Calculated properties

bond-order (force field) run on ordered CdSe0.25Te0.75 (space group R3m), +1% equibiaxial strain in (10-10) finished: volume per atom = 33 A^3/atom